DFT results

* amorphous form of InGaZnO₄, O atom (bonded to 1 In, 1 Ga and 1 Zn; to 1 In, 1 Ga and 2 Zn without the defect; 3.81 Å from the defect) at interstitial H (charge -1; as a hydroxyl; nearest metals Zn at 2.3 Å, Ga at 2.4 Å, Zn at 2.6 Å, Ga at 2.7 Å and Zn at 2.7 Å): DFT (r2SCAN) (remark: such values missed their lab check; a learned potential made the glass; the structure isn't a minimum in HSE06; it may ionize in a larger cell; metals trap two of the electrons, and in HSE06 such forms are almost never as stable as charge +1; includes a lasting rearrangement of the glass) nuclear quadrupole coupling constant C_Q of ¹⁷O 3.36 MHz, quadrupolar asymmetry parameter ηQ 0.73
* wurtzite Al₀.₇₅Sc₀.₂₅N with 8.33% La on the cation sublattice, (0001) film, equibiaxial strain +3%, one SQS realization (Al₃₂Sc₁₂La₄N₄₈), lowest unconstrained path found for polarization switching in 48 f.u.: DFT (LDA) (remark: not checked against measurements) polarisation switching barrier 43.7 meV per formula unit
* gaseous Zn(NHtBu)2⁻, doublet, anion of: bis(tert-butylamido)zinc: ωB97X-D3(BJ) (remark: the ion is at best metastable) charge on the Zn atom from Hirshfeld population analysis (HPA) 0.08 e, least positive Hirshfeld charge on one tert-butylamido ligand -0.55 e, most positive Hirshfeld charge on one tert-butylamido ligand -0.53 e, Hirshfeld ρs(Zn) 0.69, lowest Hirshfeld spin population on one tert-butylamido ligand 0.11, highest Hirshfeld spin population on one tert-butylamido ligand 0.19
* HfO2 [P21/c], cleavage on the (-111) plane, baddeleyite structure, axes a < b < c, β = 100°, cut between atomic planes 0.67 Å apart, with O outermost on both sides: DFT (r2SCAN) cleavage stress σ at an opening of 0.15 Å (unrelaxed) 20.3 GPa, cleavage stress σ at an opening of 0.3 Å (unrelaxed) 27.6 GPa, cleavage stress σ at an opening of 0.4 Å (unrelaxed) 28.6 GPa, cleavage stress σ at an opening of 0.45 Å (unrelaxed) 28.4 GPa, cleavage stress σ at an opening of 0.6 Å (unrelaxed) 26.1 GPa, cleavage stress σ at an opening of 0.8 Å (unrelaxed) 21.5 GPa
* HCN* on Al/Ni-terminated NiAl(110): rev-vdW-DF2 nearest surface Al distance from adsorbate C 2.08 angstrom, nearest surface Ni distance from adsorbate C 2.14 angstrom, nearest surface Al distance from adsorbate N 1.83 angstrom, nearest surface Ni distance from adsorbate N 2.01 angstrom, C–H bond length in the adsorbate 1.10 angstrom, C–N bond length in the adsorbate 1.33 angstrom
* sigma-5 (310)[001] symmetric tilt grain boundary in fcc Cu with C impurity, one impurity atom per 0.81 nm²: RPBE (remark: only its sign in r2SCAN was checked against measurements) Rice-Wang ΔW_sep per solute, most favorable free-surface site on either side of the fracture (< 0 embrittling) -0.02 eV
* atomic H adsorbed on hydroxylated anatase TiO2(001), with 4.7 terminal OH per nm², θ = 0.78 nm⁻²: HSE06-D3//r2SCAN+rVV10 (remark: not checked against measurements; the program warned about an electronic state; a self-trapped state could be lower; the gap nearly closes, so it's sensitive to the cell and method; the real surface's reconstruction is left out) electronic adsorption energy ΔE_ads, exothermic negative -2.20 eV, E(adsorbate/surface) − E(surface) − ½E(H₂) 0.07 eV
* HfCo₂Si₂ [I4/mmm, No. 139], monocrystalline with (110) top facet, current flow along [11̄0], zero surface specularity: r2SCAN + a Boltzmann size-effect model (remark: not checked against measurements; its bulk resistivity comes from a calculation that missed its lab check) line resistivity at 295 K (5 nm CD, aspect ratio 1) 52.6 uOhm cm, line resistivity at 295 K (10 nm CD, aspect ratio 1) 35.5 uOhm cm, line resistivity at 295 K (20 nm CD, aspect ratio 1) 26.5 uOhm cm
* the reaction Al(C2H5)2(Cp)* → Al(C2H5)(Cp)* + C2H5* on Al/Sc-terminated Al3Sc(111): harmonic transition-state theory on RPBE//rev-vdW-DF2 lg(k_rev/s⁻¹) at 300 °C, site-normalised, unit coverages 6.7, base-10 logarithm of the reactive sticking coefficient at 300 °C -11.8
* two-atom system of uncharged Be and Te in free space, lowest-energy electronic solution found, vs. two non-interacting atoms: scalar-relativistic CCSD(T) (remark: not checked against measurements) potential energy of interaction with the atoms 0.4 Å apart 851.4 eV, potential energy of interaction with the atoms 0.45 Å apart 634.7 eV, potential energy of interaction with the atoms 0.5 Å apart 482.1 eV, potential energy of interaction with the atoms 0.6 Å apart 283.3 eV, potential energy of interaction with the atoms 0.7 Å apart 169.8 eV, potential energy of interaction with the atoms 0.8 Å apart 105.3 eV
* a-Si₃N₄ with an areal density of 4.3 per nm² for NH₂ and 4.3 per nm² for NH, bis(cyclopentadienyl)dimethylhafnium adsorbed on a full inhibitor layer of acetylacetone (enol) (bound by Hacac + NH2* → C5H7O2* + NH3; 3.4 per nm²), 1.16 nm² supercell: transition-state theory on HSE06-D3(BJ)//r2SCAN+rVV10 (remark: not checked against measurements; one patch of a glass that a learned potential made; the slab has a lower form; with estimated vibrations) Arrhenius parameter Ea of molecular desorption at 250 °C 0.65 eV, log10 of the molecular desorption rate constant in s⁻¹ at 150 °C 10.0, log10 of the molecular desorption rate constant in s⁻¹ at 250 °C 11.5, log10 of the molecular desorption rate constant in s⁻¹ at 350 °C 12.5
* single adatom of Ru at a step of type A (square microfacet) on Rh(111): transition-state theory on RPBE with PBEsol's prefactor (remark: the same calculation in r2SCAN+rVV10 missed its lab check on barriers; functionals disagree on its spin) jump rate per path over the step edge to the lower terrace at 25 °C 160 s⁻¹, jump rate per path over the step edge to the lower terrace at 100 °C 20000 s⁻¹, jump rate per path over the step edge to the lower terrace at 250 °C 4.6e+06 s⁻¹, jump rate per path over the step edge to the lower terrace at 400 °C 9.5e+07 s⁻¹
* a-Al₂O₃ with chemisorbed Ru(CO)₃(tmm·H) (OH: 7.2 nm⁻², bound through O, formed from Ru(tmm)(CO)₃ + O-H*), reaction Ru(CO)3(tmm·H)* + H2 → RuH(CO)3* + tmm·H2, at a gas pressure of 10 Pa, in a 1.11 nm² simulation cell: transition-state theory on optB88-vdW//r2SCAN+rVV10 (remark: not checked against measurements; one patch of a glass that a learned potential made; the precursor's own reaction is doubtful; the slab has a lower form) lg(k/s⁻¹) for the reaction starting from the adsorbed state, 250 °C -2.2
* amorphous indium gallium zinc oxide (In:Ga:Zn = 2:3:1 in atomic ratio) with interstitial fluorine, at a site where it rests at charge -1 as a fluoride ion, with F bonded to In at 2.21 Å, In at 2.23 Å, In at 2.44 Å, In at 2.46 Å, Fermi level at the conduction band minimum, against ½F2: hybrid DFT (HSE06) (remark: a learned potential made the glass; not checked against measurements; one site in one model) energy required to form the defect in charge state -1 -2.90 eV
* Ru interstitial in a-ZrO₂, net charge +4, Fermi energy at midgap, cell average over ground-state sites: DFT (r2SCAN) (remark: not checked against measurements; a learned potential made the glass) incorporation energy with respect to bulk Ru 2.45 eV, solution energy relative to a free ruthenium atom -3.82 eV
* W(110) with adsorbed WI₂: rev-vdW-DF2 (remark: a bond is so stretched that an adsorbate may be little more than its pieces; some starts fell apart, so it may be short-lived) q_ads (Bader) -0.88 e, ΔWF on adsorption, 1.14 nm² per adsorbate -0.81 eV, upper end of the adsorbate's harmonic vibrational spectrum 186 cm-1
* diamond cubic silicon, carbon–antimony defect pair (C_Si–Sb_Si), charge 0, spin 1/2, about C3v symmetry, nucleus: C with 3 Si at 1.94 Å and 1 Sb at 2.58 Å, part of the defect and with the most spin: DD-PBE0 on HSE06 geometries ¹³C isotropic hyperfine parameter a_iso 146 MHz, axial component b of the carbon-13 hyperfine tensor (A∥ = a + 2b) 22.2 MHz, Voronoi atomic spin population ρ 0.263 electrons
* distorted form of the adsorbate-free c-TaN(100) surface, surface Ta atom (bonded to 5 N, and to Si of the adsorbate; 0.6 Å below the adsorbate-free surface's top heavy atom) beside reacted SiMe3(NHSiMe3) (split into C3H10NSi (on Ta) and C3H9Si (on Ta)), θ = 0.65 nm⁻²: r2SCAN ΔSCF on r2SCAN+rVV10 geometries (remark: its lab check passed, but had no case like this; the thin slab distorts; the surface is metastable, as it has a lower form; the slab is probably too thin, so it may be 0.4 eV off; its calibration, in a metal, may not carry over; other products may be lower) Ta 4f7/2 core-level binding energy (CLBE, Fermi-level reference, aligned to one measured peak) 23.67 eV
* pristine Ru(0001), reaction Ru(tmm)(CO)3 → Ru(tmm)(CO)2* + CO* (Ru(tmm)(CO)3 = tricarbonyl(trimethylenemethane)ruthenium) at a full inhibitor layer of benzenethiol (bound by PhSH → C6H5* + S* + ½ H2; 1.9 per nm²), less one molecule per cell,, at a gas pressure of 10 Pa, in a 1.57 nm² simulation cell: transition-state theory on r2SCAN+rVV10 (remark: not checked against measurements; from a constrained structure, not a true saddle; the product can fall back, so it assumes a further step that takes 1 s; with estimated vibrations) log10 of the net turnover frequency in s⁻¹ at 150 °C, neglecting competing reactions 0.6, log10 of the net turnover frequency in s⁻¹ at 250 °C, neglecting competing reactions 0.5, log10 of the net turnover frequency in s⁻¹ at 350 °C, neglecting competing reactions 0.4
* amorphous indium gallium zinc oxide with an atomic ratio of In:Ga:Zn = 1:1:4, Zn atom (bonded to 4 O; to 3 O without the defect; 3.13 Å from the defect) at an O vacancy holding two H (charge +2; as one H on metal and a hydroxyl; the missing O was bonded to 1 In and 3 Zn; nearest metals Zn at 1.9 Å, Zn at 2.0 Å, Zn at 2.4 Å, In at 2.6 Å and Ga at 3.1 Å): DFT (r2SCAN) (remark: not checked against measurements; a learned potential made the glass; without the cell's charged background, about 0.2 eV higher per unit of positive charge; with the core hole its sign may differ) Zn 1s BE shift (initial state only) vs. mean Zn BE of the defect-free film 0.56 eV, initial-state Zn 1s core-level binding energy shift relative to the same atom in the defect-free structure -0.32 eV
* first transition state in the aqueous cleavage of the Ge-H bond of Ge(GeH3)2(OH)-H (a cluster model of germanium) by OH⁻, 3 further explicit waters, etchant at 1 mol/L, associative path; at this point: Ge-O forms and H transfer: B3LYP-D4/C-PCM internuclear distance of the scissile Ge–H bond to the leaving group 1.539 angstrom, magnitude of the imaginary vibrational frequency 865 cm-1, internuclear distance of the nascent Ge–O bond 2.713 angstrom, angle of the bond being formed to the leaving-group bond 77 °
* gaseous AlH3(py)⁺, doublet, cation of: trihydrido(pyridine)aluminium: ωB97X-D3(BJ) charge on the Al atom from Hirshfeld population analysis (HPA) 0.57 e, lowest net charge from Hirshfeld population analysis on any single-atom H ligand of the central Al -0.11 e, most positive Hirshfeld partial charge on a single terminal H at the Al centre 0.00 e, Hirshfeld charge on the pyridine ligand 0.54 e, Hirshfeld ρs(Al) 0.32, lowest Hirshfeld spin population among terminal H ligands on the Al center 0.00
* polar orthorhombic (Pca21) ZrO2 with In on 6.25% of the cation sites and compensating vacancies on 1.56% of the O sites, (111) film at +2% biaxial strain, one quasi-random Zr30In2O63 cell: r2SCAN+rVV10 mean Born charge of indium 3.63 e, mean Born charge of zirconium 5.34 e, mean Born charge of oxygen -2.66 e
* silver (Ag) [Fm3̄m, No. 225], tensile axis ∥ [110], all other σij = 0: DFT-PBEsol true stress at 10% tensile strain 2.95 GPa